[DFT (r2SCAN)] tetragonal TaNbRuRh in I-4m2: 5d-projected electron count per Ta site in the occupied bands = 3.8, Ta 5d-band center vs. E_F (occupied states) = -2.78 eV, 4d-projected electron count per Nb site in the occupied bands = 4.1, Nb 4d-band center vs. E_F (occupied states) = -2.74 eV, 4d-projected electron count per Ru site in the occupied bands = 7.3, Ru 4d-band center vs. E_F (occupied states) = -2.77 eV
[r2SCAN+rVV10] C16H10N2OS in P-1: 2p-projected electron count per N site in the occupied bands = 3.3, band center ε_2p − E_VBM of occupied N states = -4.06 eV, 3p-projected electron count per S site in the occupied bands = 3.9, band center ε_3p − E_VBM of occupied S states = -3.49 eV
[DFT (r2SCAN)] monoclinic Ca2Pd3Ge2 in C2/m: 450 nm reflectance = 42 %, 550 nm reflectance = 47 %, 633 nm reflectance = 54 %, 650 nm reflectance = 55 %
[r2SCAN+rVV10] monoclinic NpSbBr6 in C2: ΔE_hull = 55 meV atom⁻¹, E_coh = 3.33 eV per atom, mass density = 4.92 g cm⁻³, formation energy with SOC = -1.216 eV per atom
[DFT (r2SCAN)] Y2SeS in R3m: absorptive part of the interband relative permittivity at 0.5 eV = 32, absorptive part of the interband relative permittivity at 0.75 eV = 46, absorptive part of the interband relative permittivity at 1 eV = 37, absorptive part of the interband relative permittivity at 1.25 eV = 24, absorptive part of the interband relative permittivity at 1.5 eV = 19, absorptive part of the interband relative permittivity at 2 eV = 11
[r2SCAN+rVV10 shifted to the HSE06 gap] K2TlRuCl6 in P-1: refractive index in the long-wavelength limit = 1.92, high-frequency dielectric constant = 3.69, n(589 nm) = 2.04, long-wavelength Δn = 0.064, double refraction for 589 nm light = 0.088, photon energy hν at the 1 per micron onset of direct absorption = 2.13 eV
[r2SCAN+U] monoclinic Rb6ZnCoO5 in Cm: electron effective mass for density of states calculations = 0.27 m0, effective DOS N_c (T = 300 K) = 3.6e+18 cm⁻³, separation between the lowest conduction band and the next one of the same spin = 1.72 eV, energy of the opposite-spin conduction band minimum above the CBM = 0.21 eV, hole DOS mass m_dh = 13 m0, N_v at 300 K = 1.2e+21 cm⁻³
[r2SCAN+rVV10] monoclinic Ba6Bi2SbP in P2_1/c: energy spacing of the two uppermost valence bands = 0.00 eV